Calculated properties

Compound  Symmetry  System  Functional  Defect formation energy at mid-gap under the most favorable growth conditions [eV]
CuBe<sub>2</sub>GaTe<sub>4</sub>  No. 82  H<sub>i</sub> center  the study of a defect (r²SCAN, against HSE06's band edges)  2.10
La2YO3TeI  P4/nmm  interstitial H  the study of a defect (r²SCAN+rVV10, against HSE06's band edges)  1.67
tantalum oxytribromide  No. 136  N<sub>O</sub> center  the study of a defect (r²SCAN+rVV10, against HSE06's band edges)  2.17
Ag<sub>3</sub>AlSb<sub>2</sub>S<sub>6</sub>  No. 148  Pd<sub>Ag</sub> center  the study of a defect (r²SCAN+rVV10, against HSE06's band edges)  0.58
Zn<sub>3</sub>BeTe<sub>4</sub>  No. 31  H<sub>i</sub> center  the study of a defect (r²SCAN+rVV10, against HSE06's band edges)  1.61
CuHgTeI  Pna21  interstitial H  the study of a defect (r²SCAN+rVV10, against HSE06's band edges)  1.65
AlSI  No. 29  P<sub>S</sub> center  the study of a defect (r²SCAN+rVV10, against HSE06's band edges)  0.94
BaNb<sub>2</sub>O<sub>4</sub>  No. 19  H<sub>i</sub> center  the study of a defect (r²SCAN, against HSE06's band edges)  0.67
Cs3KAu2Br2  P4/mmm  Ca on K's site  the study of a defect (r²SCAN+rVV10, against HSE06's band edges)  0.10
rhombohedral antimony telluride  -  H<sub>i</sub> center  the study of a defect (r²SCAN+rVV10, against HSE06's band edges)  1.74
sodium niobate  No. 161  F<sub>O</sub> center  the study of a defect (r²SCAN, against HSE06's band edges)  -1.18
Cu<sub>2</sub>GaAlTe<sub>4</sub>  No. 31  H<sub>i</sub> center  the study of a defect (r²SCAN, against HSE06's band edges)  1.60